Calculated properties

a-InGaZnO4 obtained at a quenching rate of 270 K ps⁻¹, O atom (bonded to 2 In and 2 Ga; 3.42 Å from the defect) at interstitial H (charge -1; as H on metal; nearest metals Zn at 1.6 Å, In at 1.8 Å, Zn at 3.0 Å, Ga at 3.2 Å and In at 3.3 Å) by HSE06 on r2SCAN geometries (remark: such values missed their lab check; a learned potential made the glass; usually not the lowest form at this charge; includes a lasting rearrangement of the glass) => electric quadrupole coupling constant C_Q of the O-17 nucleus -3.10 MHz